Relaxed structures from a DFT study of Au on B's site at the As core of the 30° Shockley partial in BAs (F-43m)

They can include metastable forms and reference structures, such as a clean host or a free molecule. Learned potentials proposed many of the starting structures, and made any amorphous part.

The defect in the dipole's cell (As288AuB287), relaxed in r2SCAN:
576
Lattice="18.0959 -16.6167 0.8433 17.1672 16.6167 -0.6945 0 0 13.5337" pbc="T T T"
As 10.55 7.951 -0.283
B 12.527 8.634 -0.179
B 24.256 8.632 -0.199
As 12.545 10.719 -0.152
B 20.444 3.109 -0.051
As 14.515 5.165 -0.131
As 20.397 5.176 -0.094
B 16.476 5.856 -0.101
B 22.336 5.873 -0.134
As 16.46 7.931 -0.108
As 22.316 7.933 -0.139
B 18.416 8.619 -0.098
As 18.42 10.69 -0.069
B 14.522 11.397 -0.085
B 20.371 11.377 -0.081
As 18.51 2.411 -0.03
As 20.388 13.448 -0.017
As 14.569 13.472 -0.013
B 16.543 14.166 0.017
B 12.789 0.29 0.07
B 22.659 -2.404 0.217
B 10.985 -2.599 0.335
As 10.966 -0.594 0.3
B 9.047 -5.315 0.428
As 26.689 -3.014 0.417
As 7.085 -5.945 0.519
B 26.683 -5.127 0.463
As 9.05 -3.299 0.452
B 5.155 -2.475 0.646
B 28.708 -2.373 0.773
As 5.136 -0.368 0.824
B 3.276 0.358 0.874
As 34.765 -0.356 0.983
B 32.852 0.352 1.025
As 3.524 2.439 1.018
B 5.532 3.12 1.087
As 28.854 -0.294 1.158
As 5.584 5.197 1.154
B 29.114 3.185 1.3
As 29.139 5.232 1.329
B 7.568 5.867 1.303
As 9.64 2.324 1.44
B 9.564 8.662 1.375
As 27.181 2.523 1.489
B 11.591 3.071 1.531
As 11.553 5.157 1.469
As 23.322 5.193 1.544
B 13.521 5.856 1.541
B 25.252 5.909 1.45
As 13.512 7.938 1.529
As 25.239 7.955 1.462
As 15.566 2.403 1.64
As 21.436 2.421 1.641
B 17.514 3.1 1.645
B 23.361 3.128 1.582
As 17.466 5.17 1.601
B 19.414 5.861 1.597
As 19.393 7.928 1.59
B 15.479 8.624 1.579
B 21.34 8.615 1.565
As 15.49 10.701 1.609
As 21.336 10.676 1.59
B 17.453 11.389 1.633
As 25.401 -0.292 1.75
B 21.538 0.351 1.722
As 17.489 13.463 1.7
B 19.443 14.16 1.7
As 13.768 -0.379 1.796
As 19.609 -0.349 1.752
B 9.888 0.256 1.84
B 15.693 0.332 1.762
As 15.788 -14.175 1.859
B 17.745 -13.475 1.85
As 17.796 -11.404 1.909
B 19.758 -10.712 1.924
As 19.779 -8.637 1.947
B 15.869 -7.95 1.948
As 15.858 -5.884 1.936
B 17.803 -5.188 1.92
As 17.762 -3.118 1.869
B 13.852 -2.455 1.893
B 19.704 -2.42 1.864
As 8.044 -0.599 1.883
B 13.916 -10.704 1.963
As 13.924 -8.644 1.983
B 21.743 -7.947 1.986
As 21.74 -5.869 1.967
B 11.967 -5.263 2.025
B 23.701 -5.168 2.027
As 11.948 -3.223 2.003
As 23.67 -3.089 1.958
B 25.622 -2.355 2.017
As 25.69 -8.652 2.125
B 10.024 -7.991 2.092
As 10.02 -5.947 2.109
As 27.677 -5.852 2.198
B 6.111 -5.264 2.236
B 8.063 -2.608 2.151
B 27.169 0.571 2.175
As 6.116 -3.214 2.284
B 29.664 -5.193 2.371
As 29.705 -3.112 2.45
B 31.708 -2.441 2.53
As 2.343 -0.361 2.54
B 6.287 0.315 2.47
B 0.437 0.35 2.574
As 31.901 -0.356 2.702
B 30.026 0.349 2.78
As 6.537 2.386 2.768
As 30.079 2.452 2.932
B 8.571 3.013 3.043
As 8.573 5.132 3.027
B 28.169 5.918 3.045
B 26.208 3.286 3.142
As 26.208 5.289 3.139
B 10.549 5.849 3.126
As 10.551 7.95 3.101
B 22.343 5.872 3.248
As 22.321 7.933 3.244
B 12.526 8.635 3.206
B 24.266 8.622 3.184
As 12.542 10.721 3.234
As 12.616 2.391 3.275
As 24.327 2.459 3.278
B 14.57 3.096 3.308
B 20.452 3.107 3.329
As 14.521 5.17 3.254
As 20.403 5.176 3.287
B 16.479 5.861 3.283
As 16.462 7.934 3.274
B 18.419 8.623 3.285
As 18.425 10.694 3.313
B 14.518 11.397 3.303
B 20.379 11.383 3.3
B 18.626 0.342 3.436
B 24.366 0.37 3.387
As 18.516 2.412 3.35
As 14.56 13.473 3.379
As 20.409 13.456 3.36
B 16.533 14.166 3.409
As 18.69 -14.176 3.534
B 16.776 -2.428 3.55
As 16.697 -0.356 3.456
As 22.484 -0.334 3.451
B 12.748 0.321 3.466
B 14.846 -13.467 3.579
B 20.665 -13.473 3.558
As 14.88 -11.401 3.634
As 20.726 -11.401 3.619
B 16.83 -10.71 3.612
As 16.845 -8.64 3.634
B 18.798 -7.947 3.635
As 18.79 -5.877 3.62
B 14.88 -5.202 3.631
B 20.742 -5.183 3.639
As 14.845 -3.133 3.583
As 20.701 -3.112 3.581
B 22.646 -2.403 3.603
As 10.818 -0.416 3.568
B 22.702 -10.717 3.675
As 22.73 -8.634 3.694
B 12.954 -7.972 3.696
As 12.948 -5.922 3.694
B 10.935 -2.487 3.665
As 11.008 -8.658 3.759
B 24.703 -7.944 3.783
As 24.712 -5.848 3.752
B 9.033 -5.258 3.82
B 26.689 -5.134 3.842
As 9.021 -3.2 3.836
As 26.703 -3.029 3.793
As 7.089 -5.939 3.902
B 5.196 -2.48 4.019
B 27.229 0.566 3.999
B 28.736 -2.391 4.135
As 5.308 -0.389 4.148
B 3.388 0.344 4.212
As 34.733 -0.357 4.4
As 28.985 -0.318 4.419
B 32.817 0.35 4.444
As 3.548 2.432 4.389
B 5.549 3.111 4.454
As 5.592 5.193 4.527
As 27.213 2.514 4.721
B 29.133 3.192 4.652
As 29.146 5.236 4.705
B 7.579 5.856 4.673
As 9.62 2.351 4.849
B 9.564 8.665 4.758
B 11.594 3.08 4.917
As 11.556 5.164 4.855
As 23.32 5.196 4.936
B 13.526 5.861 4.925
B 25.251 5.915 4.863
As 13.516 7.94 4.912
As 25.241 7.961 4.866
B 21.343 8.619 4.947
As 25.526 -0.277 5.009
As 15.585 2.411 5.021
As 21.434 2.423 5.032
B 17.527 3.105 5.028
B 23.357 3.131 4.973
As 17.473 5.175 4.983
B 19.419 5.865 4.978
As 19.397 7.931 4.972
B 15.483 8.626 4.961
As 15.496 10.701 4.991
As 21.339 10.68 4.974
B 17.46 11.391 5.014
As 13.785 -0.365 5.146
B 15.707 0.34 5.123
B 21.525 0.351 5.129
As 17.501 13.464 5.079
B 19.46 14.162 5.075
B 17.737 -13.473 5.242
B 19.705 -2.42 5.25
As 19.608 -0.349 5.151
B 9.797 0.296 5.23
As 15.779 -14.175 5.253
As 17.792 -11.402 5.296
B 13.921 -10.705 5.346
B 19.753 -10.707 5.309
As 19.778 -8.633 5.331
B 15.872 -7.951 5.333
As 15.862 -5.885 5.321
As 21.742 -5.862 5.35
B 17.805 -5.188 5.304
As 11.932 -3.159 5.34
As 17.766 -3.119 5.253
As 23.682 -3.075 5.335
B 13.856 -2.439 5.263
As 13.929 -8.65 5.37
B 21.742 -7.941 5.368
B 11.958 -5.226 5.382
B 23.706 -5.156 5.405
B 25.647 -2.341 5.379
As 25.692 -8.656 5.503
B 10.028 -7.988 5.467
As 10.025 -5.943 5.474
As 27.674 -5.849 5.584
B 6.115 -5.259 5.621
B 8.047 -2.565 5.58
As 6.117 -3.209 5.677
B 29.657 -5.186 5.76
As 29.692 -3.101 5.845
B 31.688 -2.434 5.923
As 8.039 -0.556 5.925
As 2.404 -0.36 5.889
B 0.488 0.35 5.932
B 6.23 0.337 5.879
As 31.799 -0.342 6.119
B 29.852 0.383 6.204
As 6.522 2.404 6.159
As 30.029 2.464 6.324
B 8.565 3.045 6.439
As 8.568 5.155 6.41
B 28.175 5.91 6.428
B 26.27 3.118 6.514
As 26.243 5.201 6.516
B 10.551 5.86 6.508
As 10.553 7.957 6.482
As 14.532 5.18 6.637
B 22.34 5.879 6.632
As 22.321 7.94 6.627
B 12.53 8.638 6.587
B 24.261 8.641 6.568
As 12.546 10.722 6.614
B 24.516 0.383 6.737
As 12.638 2.408 6.651
As 18.518 2.415 6.735
As 24.35 2.443 6.654
B 14.588 3.109 6.688
B 20.45 3.113 6.714
As 20.402 5.181 6.672
B 16.488 5.868 6.666
As 16.467 7.939 6.658
B 18.423 8.626 6.669
As 18.428 10.697 6.697
B 14.524 11.399 6.682
B 20.38 11.385 6.684
As 20.405 13.457 6.745
As 16.704 -0.353 6.826
As 22.565 -0.334 6.814
B 12.824 0.337 6.814
B 18.62 0.343 6.815
As 14.57 13.474 6.754
B 16.545 14.167 6.784
As 18.705 -14.176 6.91
B 20.676 -13.475 6.931
B 16.776 -2.426 6.928
As 10.926 -0.381 6.872
B 14.823 -13.474 6.969
As 14.873 -11.405 7.021
As 20.731 -11.401 6.995
B 16.825 -10.711 6.998
B 22.705 -10.717 7.05
As 16.845 -8.641 7.019
B 18.798 -7.946 7.019
As 18.792 -5.874 7.005
B 14.877 -5.198 7.01
B 20.746 -5.179 7.022
As 14.843 -3.129 6.957
As 20.709 -3.106 6.963
B 10.953 -2.472 7.031
B 22.66 -2.403 6.984
As 11.001 -8.652 7.144
As 22.73 -8.632 7.072
B 12.948 -7.964 7.071
As 12.938 -5.903 7.062
As 24.708 -5.84 7.13
B 24.701 -7.931 7.155
B 9.058 -5.297 7.191
B 26.682 -5.123 7.226
As 9.062 -3.274 7.196
As 26.688 -3.012 7.182
As 7.095 -5.932 7.284
B 5.181 -2.468 7.402
B 28.707 -2.372 7.54
As 5.237 -0.365 7.543
B 3.347 0.355 7.615
As 34.767 -0.355 7.752
B 32.853 0.352 7.793
As 3.538 2.441 7.775
B 5.537 3.125 7.84
As 28.852 -0.294 7.926
As 5.586 5.207 7.908
B 7.563 5.909 8.034
B 29.113 3.185 8.068
As 29.139 5.233 8.098
B 9.564 8.676 8.136
As 9.651 2.397 8.21
As 11.569 5.185 8.233
B 25.254 5.917 8.218
As 25.242 7.965 8.23
As 27.181 2.524 8.257
B 11.617 3.108 8.29
B 23.362 3.131 8.35
As 23.324 5.197 8.311
B 13.535 5.874 8.307
As 13.52 7.951 8.295
B 15.486 8.633 8.345
B 21.347 8.626 8.332
As 15.592 2.417 8.406
As 21.438 2.424 8.408
B 17.531 3.11 8.413
As 17.477 5.179 8.368
B 19.423 5.869 8.363
As 19.4 7.936 8.356
As 15.496 10.708 8.375
As 21.347 10.689 8.356
B 17.46 11.395 8.398
As 8.129 -0.54 8.542
As 13.843 -0.359 8.506
As 19.611 -0.348 8.519
As 25.4 -0.291 8.518
B 9.95 0.341 8.514
B 15.742 0.345 8.496
B 21.54 0.352 8.49
As 17.499 13.468 8.464
B 19.458 14.164 8.462
As 15.789 -14.175 8.627
B 17.745 -13.474 8.617
As 17.764 -3.116 8.634
B 13.868 -2.435 8.643
B 19.706 -2.419 8.631
As 17.796 -11.403 8.677
B 13.916 -10.703 8.731
B 19.758 -10.71 8.69
As 13.925 -8.643 8.75
As 19.78 -8.636 8.714
B 15.87 -7.949 8.715
As 15.86 -5.882 8.702
As 21.74 -5.867 8.734
B 17.804 -5.186 8.687
As 11.944 -3.158 8.713
As 23.67 -3.087 8.725
B 21.743 -7.945 8.751
B 11.962 -5.223 8.761
B 23.701 -5.166 8.792
B 25.622 -2.354 8.784
As 25.685 -8.626 8.872
B 10.025 -7.971 8.861
As 10.021 -5.917 8.876
B 8.082 -2.545 8.879
B 27.168 0.572 8.943
As 27.678 -5.844 8.962
B 6.125 -5.244 9
As 6.14 -3.189 9.045
B 29.666 -5.189 9.137
As 29.706 -3.11 9.216
B 6.371 0.336 9.214
B 31.709 -2.439 9.297
As 2.382 -0.358 9.287
B 0.462 0.35 9.328
As 31.9 -0.355 9.469
B 30.025 0.35 9.547
As 6.54 2.419 9.519
As 30.079 2.453 9.699
B 8.528 3.165 9.736
As 8.553 5.229 9.745
B 28.169 5.924 9.811
B 26.208 3.289 9.909
As 26.208 5.292 9.905
B 10.55 5.881 9.88
As 10.556 7.971 9.863
As 12.638 2.417 10.026
As 24.327 2.46 10.045
As 14.532 5.185 10.02
B 16.488 5.87 10.05
B 22.346 5.878 10.015
As 16.468 7.941 10.041
As 22.325 7.942 10.011
B 12.531 8.646 9.972
B 24.272 8.637 9.951
As 12.545 10.729 10.001
As 11.05 -0.385 10.099
As 18.519 2.415 10.12
B 14.586 3.114 10.073
B 20.454 3.11 10.098
As 20.406 5.18 10.055
B 18.423 8.628 10.052
As 18.429 10.699 10.079
B 14.522 11.402 10.07
B 20.384 11.388 10.066
As 14.565 13.477 10.144
As 20.418 13.461 10.125
As 16.698 -0.353 10.221
As 22.481 -0.334 10.221
B 12.891 0.348 10.157
B 18.626 0.344 10.205
B 24.364 0.37 10.156
B 16.538 14.168 10.173
As 18.697 -14.176 10.296
B 14.847 -13.466 10.346
B 20.671 -13.474 10.319
As 14.844 -3.128 10.342
As 20.7 -3.111 10.349
B 16.776 -2.425 10.313
As 14.881 -11.399 10.401
As 20.729 -11.401 10.382
B 16.83 -10.708 10.379
B 22.704 -10.716 10.437
As 16.845 -8.639 10.402
B 18.798 -7.946 10.402
As 12.942 -5.898 10.444
As 18.789 -5.875 10.388
B 14.879 -5.196 10.393
B 20.742 -5.183 10.407
B 10.97 -2.446 10.406
B 22.645 -2.404 10.372
As 11.006 -8.649 10.523
As 22.731 -8.632 10.458
B 12.95 -7.957 10.453
B 24.703 -7.939 10.545
As 24.712 -5.845 10.518
B 9.035 -5.199 10.588
B 26.689 -5.132 10.609
As 9.026 -3.108 10.604
As 26.703 -3.027 10.561
As 7.097 -5.918 10.669
B 5.209 -2.475 10.784
B 27.229 0.567 10.767
B 28.736 -2.39 10.902
As 5.342 -0.386 10.907
B 3.41 0.344 10.966
As 34.744 -0.355 11.157
As 28.985 -0.318 11.186
B 32.824 0.351 11.204
As 3.55 2.432 11.15
B 5.544 3.115 11.218
As 5.592 5.197 11.292
B 29.133 3.193 11.417
B 7.572 5.874 11.435
As 27.213 2.515 11.487
As 9.506 2.598 11.453
As 29.146 5.237 11.469
B 9.564 8.669 11.526
B 11.562 3.094 11.645
As 11.556 5.184 11.611
B 25.251 5.917 11.629
As 25.241 7.964 11.631
B 23.356 3.132 11.741
As 23.32 5.197 11.703
B 13.529 5.868 11.689
B 19.417 5.863 11.746
As 13.516 7.947 11.679
As 19.394 7.93 11.739
B 15.484 8.628 11.728
B 21.34 8.617 11.715
As 21.333 10.677 11.742
As 25.526 -0.277 11.777
As 15.577 2.408 11.791
As 21.433 2.423 11.801
B 17.521 3.103 11.798
As 17.47 5.173 11.751
As 15.496 10.703 11.758
B 17.46 11.391 11.781
As 17.501 13.465 11.844
B 19.459 14.162 11.841
As 13.782 -0.373 11.918
As 19.598 -0.349 11.924
Au 9.741 0.271 11.94
B 15.701 0.337 11.898
B 21.519 0.351 11.9
As 15.782 -14.175 12.017
B 17.741 -13.474 12.006
As 17.76 -3.116 12.021
B 13.86 -2.444 12.028
B 19.701 -2.42 12.018
As 17.794 -11.402 12.061
B 13.919 -10.699 12.109
B 19.757 -10.709 12.075
As 13.926 -8.64 12.132
As 19.78 -8.634 12.098
B 15.87 -7.948 12.098
B 21.745 -7.943 12.136
As 15.858 -5.882 12.087
As 21.743 -5.864 12.118
B 11.959 -5.223 12.141
B 17.802 -5.186 12.072
As 11.937 -3.159 12.104
As 23.683 -3.077 12.104
B 25.647 -2.342 12.147
B 10.025 -7.977 12.229
As 10.021 -5.927 12.236
B 23.708 -5.16 12.175
As 25.689 -8.645 12.271
As 27.675 -5.847 12.352
B 6.107 -5.266 12.39
B 8.022 -2.543 12.397
B 29.658 -5.185 12.527
As 6.102 -3.219 12.453
As 29.693 -3.1 12.612
As 2.401 -0.36 12.65
B 31.69 -2.433 12.688
B 0.487 0.349 12.692
B 6.104 0.343 12.713
As 31.803 -0.342 12.882
As 6.489 2.402 12.934
As 7.82 -0.577 12.988
B 29.855 0.383 12.968
As 30.03 2.465 13.089
B 8.529 3.046 13.179
As 8.553 5.161 13.185
B 28.175 5.909 13.191
B 26.27 3.118 13.28
As 26.242 5.2 13.281
B 10.543 5.849 13.276
As 12.582 2.37 13.409
As 24.35 2.442 13.42
B 14.549 3.084 13.449
B 24.515 0.383 13.504
As 16.675 -0.357 13.612
As 22.563 -0.335 13.581
B 18.601 0.34 13.593
As 18.706 -14.177 13.676
B 14.824 -13.473 13.733
B 20.678 -13.477 13.697
As 14.835 -3.131 13.732
As 20.707 -3.107 13.73
B 16.767 -2.428 13.7
As 14.872 -11.403 13.785
As 20.733 -11.404 13.763
B 16.826 -10.711 13.763
B 22.708 -10.721 13.821
As 16.844 -8.64 13.785
As 22.732 -8.636 13.842
B 12.947 -7.963 13.837
B 18.798 -7.947 13.786
As 12.935 -5.903 13.832
As 18.791 -5.874 13.771
B 14.874 -5.199 13.779
B 20.745 -5.181 13.789
As 11 -8.652 13.905
B 24.704 -7.943 13.934
As 24.71 -5.847 13.904
